Crystal; Space group; Case; Method; Result
Zn4NiAu; No. 123; at the lattice parameters of Pt4NiAu; r2SCAN-L; density of electronic states g(E) within roughly 0.2 eV on either side of the Fermi level 0.376 states/eV per atom
ZrRh2Cu; No. 123; -; TM; "density of electronic states g(E) within roughly 0.2 eV on either side of the Fermi level 0.866 states/eV per atom; mean carrier speed at the Fermi energy 2.946 10⁵ m/s"
Ta3Mo5; No. 99; -; TM; density of electronic states g(E) within roughly 0.2 eV on either side of the Fermi level 0.538 states/eV per atom
Mg3Rh2Cu; No. 65; -; LDA; density of electronic states g(E) within roughly 0.2 eV on either side of the Fermi level 0.228 states/eV per atom
Zr2Ru3Si; No. 166; -; N12; density of electronic states g(E) within roughly 0.2 eV on either side of the Fermi level 1.010 states/eV per atom
Zn2ZrTi; No. 99; -; WC; "density of electronic states g(E) within roughly 0.2 eV on either side of the Fermi level 0.822 states/eV per atom; mean carrier speed at the Fermi energy 2.883 10⁵ m/s"
CaPd3ZnAl; P2/m; -; PBEsol; "density of electronic states g(E) within roughly 0.2 eV on either side of the Fermi level 0.363 states/eV per atom; polycrystalline shear modulus in the Voigt-Reuss-Hill approximation 47.16 GPa; Young's modulus (Voigt–Reuss–Hill average) 124.2 GPa; Poisson's ratio (Hill) 0.317; longitudinal sound velocity v_l (polycrystalline) 4.920 km s⁻¹; polycrystalline shear wave velocity 2.545 km s⁻¹"
PdFeOTe; No. 129; at a pressure of 1.5 GPa; PBEsol+SOC; "density of electronic states g(E) within roughly 0.2 eV on either side of the Fermi level 0.796 states/eV per atom; maximum site-projected spin moment 2.782 Bohr magnetons; maximum on-site orbital magnetic moment (absolute value) 0.032 Bohr magnetons"